Calculated properties

1. rhombohedral Fe<sub>4</sub>CoGa<sub>2</sub> [R-3m], Os<sub>Fe</sub> (next to 3 Co, 7 Fe and 4 Ga), 1 out of 16: r2SCAN+rVV10 mean density of states in a window of roughly ±0.4 eV centred on E<sub>F</sub> 0.610 states/eV per atom, electron spin polarization in an energy window around E<sub>F</sub> -39.48 %, max. atomic spin moment m<sub>s</sub> 2.749 μB
2. CaIn<sub>2</sub>Ir<sub>4</sub>Ge<sub>4</sub>, (001)-oriented slab, roughly 13 angstroms thick, using the ordered phase's crystallographic axes: LDA mean density of states in a window of roughly ±0.2 eV centred on E<sub>F</sub> 0.431 states/eV per atom
3. Ti3HfCN3 [Amm2]: mTASK mean density of states in a window of roughly ±0.4 eV centred on E<sub>F</sub> 0.330 states/eV per atom
4. tetragonal Sc<sub>2</sub>Ag<sub>3</sub> [I4/mmm], Cu<sub>Ag</sub> (next to 9 Ag and 5 Sc), 1 out of 15: vdW-DF-C09 (remark: doubtful: it includes the strain energy of another functional's geometry) substitutional energy 0.28 eV
5. tetragonal CaCoMnGe<sub>2</sub> [I-4m2]: GGA-PBEsol calculated bandgap energy 0.00 eV
6. Ga5AlP2Sb4 [P3m1], In substituting for Al, 1 in 4: LDA calculated E<sub>LUMO</sub> − E<sub>HOMO</sub> 0.000 eV
7. cerium ruthenium phosphide CeRu2P2 [I4/mmm, no. 139]: r²SCAN mean density of states in a window of roughly ±0.4 eV centred on E<sub>F</sub> 1.055 states/eV per atom
8. (111) antifluorite dimagnesium germanide surface, 14.7 Å thick film: GGA-PBEsol E<sub>surf</sub> 0.65 J/m2
9. trigonal ZrPtSe<sub>2</sub>Te<sub>2</sub> [P3m1]: r2SCAN+rVV10 lattice parameter a 3.899 Å, lattice parameter c 23.55 Å
10. cubic Ti<sub>6</sub>Ru<sub>7</sub>Al<sub>16</sub> [Fm-3m], neutral v<sub>Ru</sub> (site 2 of 2), 29-atom cell, μ<sub>i</sub> = μ<sub>i</sub>(pure element): PET-OMat-S (machine-learned potential) formation energy E<sub>f</sub> 2.04 eV
11. Fe<sub>4</sub>CoSi, (101)-oriented slab, ≈11-Å-thick layer with the outermost Fe substituted by Mn, indices in the ordered crystal's lattice basis: PBEsol+DMFT max. long-lived d moment (PM state) 3.851 μB, largest equal-time local magnetic moment of any d shell 3.947 μB
12. monoclinic Cu<sub>2</sub>ZnSnO<sub>4</sub> [C2/m], Cd<sub>Zn</sub>, 1 out of 4: HSE substitutional energy 0.88 eV
13. (100) tetragonal VHfTaO<sub>6</sub> surface [P4<sub>2</sub>nm], 9.5 Å thick film: r²SCAN E<sub>surf</sub> 1.36 J/m2
14. hexagonal SrPd<sub>3</sub>Cu<sub>2</sub> [P6/mmm]: r²SCAN atomic volume 17.5 A^3/atom
15. (11-20) trigonal GaAlPAs surface [P3m1], 5.9 Å thick film: PET-OMat-S (machine-learned potential) E<sub>surf</sub> 0.67 J/m2
16. V2TaMoS8 [P-6m2], Cl substituting for S (site 4 of 4), 1 in 24: PBEsol+DMFT max. long-lived d moment (PM state) 0.599 μB, largest equal-time local magnetic moment of any d shell 1.852 μB
17. Mg5LaAg4 [P4/mmm], (110) surface, 9.3 Å film: r²SCAN mean nearest-neighbor separation 2.831 Å, separation of the film's two opposite outermost atomic planes 7.327 Å, smallest interatomic separation 2.754 Å
18. trigonal Au<sub>3</sub>Ag<sub>7</sub>In<sub>2</sub> [P3m1], neutral v<sub>In</sub> (next to 3 Ag, 3 Au and 6 In), 48-atom simulation cell: GGA-PBEsol mean density of states in a window of roughly ±0.4 eV centred on E<sub>F</sub> 0.295 states/eV per atom
19. Ti3Rh6FeCo2 [C2/m]: r²SCAN (remark: not the ground state; doubtful: it relaxed to a cell whose proportions differ from the given one's by over 8%) mixing energy relative to TiRh<sub>2</sub>Co and TiRh<sub>2</sub>Fe in the P4/mmm structure -3.292 meV atom⁻¹, Voigt-Reuss-Hill Poisson ratio ν<sub>VRH</sub> 0.327, polycrystalline longitudinal sound velocity 5.873 km/s, speed of sound (shear waves, polycrystal) 2.976 km/s, Θ<sub>D</sub> (elastic) 415.3 K
20. Hf3Ti2C5 [Immm]: GGA-PBEsol atomic volume 11.3 A^3/atom
21. (11-20) rhombohedral BaSrSeTe surface [R3m], 11.6 Å thick film: PBEsol+D3(BJ) ionisation energy 3.95 eV
22. monoclinic In<sub>2</sub>Ga<sub>2</sub>P<sub>3</sub>As [Pm], Ge<sub>In</sub> (site 1 of 4), 1 out of 8: BEEF-vdW (remark: doubtful) total magnetic moment per cell 0.219 μB, max. atomic spin moment m<sub>s</sub> 0.034 μB
23. monoclinic Ca<sub>5</sub>Ag [C2/m], neutral v<sub>Ca</sub> (12-fold site), 36-atom simulation cell: r²SCAN average outward movement of the atoms coordinating the defect site -0.014 Å, maximum host-atom displacement 0.092 Å
24. monoclinic CaBiBS<sub>4</sub> [C2/m], freestanding sheet, thickness 1 layer: r2SCAN+D3(BJ) energy of cleavage 0.39 J/m2
25. Ti3AlC [Pm-3m], Bi substituting for Al, 1 in 8: r2SCAN+SOC mean density of states in a window of roughly ±0.4 eV centred on E<sub>F</sub> 0.723 states/eV per atom
26. tetragonal IrNi<sub>2</sub>Ge [P4/mmm], Cu<sub>Ir</sub>, 1 out of 8: GGA-PBEsol mean density of states in a window of roughly ±0.4 eV centred on E<sub>F</sub> 0.810 states/eV per atom
27. tetragonal NiCuSn<sub>4</sub> [P4/mmm]: GGA-PBEsol mean density of states in a window of roughly ±0.4 eV centred on E<sub>F</sub> 0.411 states/eV per atom
28. hexagonal Cd<sub>3</sub>S<sub>2</sub>Te [P6<sub>3</sub>mc]: HSE atomic volume 28.5 A^3/atom
29. rhombohedral Zr<sub>5</sub>P<sub>2</sub>S<sub>4</sub> [R-3m], neutral v<sub>S</sub> (6-fold site), 33-atom cell, μ<sub>i</sub> = μ<sub>i</sub>(pure element): r2SCAN+D3(BJ)-ATM formation energy E<sub>f</sub> 4.98 eV
30. tetragonal LiAgAl<sub>2</sub>Se<sub>4</sub> [I-4], neutral v<sub>Al</sub> (site 2 of 2), 32-atom simulation cell: GGA-PBEsol calculated largest gap near E<sub>F</sub> 1.904 eV, calculated E<sub>LUMO</sub> − E<sub>HOMO</sub> 0.000 eV
31. tetragonal Ru<sub>2</sub>Rh<sub>3</sub>CoAl<sub>6</sub> [I4/mmm], neutral Ru<sub>Al</sub> (next to 4 Rh and 4 Ru), 24-atom cell, μ<sub>i</sub> = μ<sub>i</sub>(pure element): r2SCAN+rVV10 (remark: doubtful) formation energy E<sub>f</sub> 2.96 eV
32. tetragonal Ta<sub>2</sub>Pd<sub>9</sub>Zn [P4/mmm], neutral v<sub>Ta</sub>, 24-atom cell, μ<sub>i</sub> = μ<sub>i</sub>(pure element): r2SCAN+SOC (remark: doubtful: it includes the strain energy of another functional's geometry) formation energy E<sub>f</sub> 2.84 eV